Simulation summary

formula & space group & functional & remark & result \\
\hline
HfCuSiP & P4/nmm & r2SCAN & - & resistivity at 300 K 14.5 μΩ cm \\
TiMo$_{2}$Pt & #216 & vdW-DF-cx & - & density of states within about 0.2 eV of the Fermi level 1.449 states/eV per atom; mean Fermi velocity 2.407 10⁵ m/s \\
Mg3Ir2PdIn3 & P-62m & MS-PBEl & - & density of states within about 0.2 eV of the Fermi level 0.418 states/eV per atom \\
TaMoPd$_{10}$ & #12 & PET-OMat-S (machine-learned potential) & - & bulk modulus 176 GPa \\
tau-manganese aluminum & #123 & PBEsol+DMFT & - & largest lasting moment of a d shell in the paramagnet 2.526 μB; largest instantaneous moment of a d shell 2.941 μB \\
MgZnPb$_{2}$As$_{4}$ & #82 & PBEsol & - & bulk modulus 50 GPa \\
Ta$_{3}$Ti$_{2}$ & #139 & PET-OMat-S (machine-learned potential) & doubtful: it relaxed to a cell whose proportions differ from the given one's by over 8% & energy of formation 0.09 eV per atom \\
Pb$_{5}$Se$_{4}$Te & #166 & PBEsol & - & volume 29.3 Å³ per atom \\